{"compound": "sodium strontium niobium phosphide Na₅SrNbP₄", "space_group": "Cc, monoclinic", "method": "DFT (r2SCAN)", "mean Bader basin volume (Na) [Å³]": 10.8, "mean Bader basin volume (Sr) [Å³]": 20.0, "mean Bader basin volume (Nb) [Å³]": 15.9, "mean Bader basin volume (P) [Å³]": 45.6}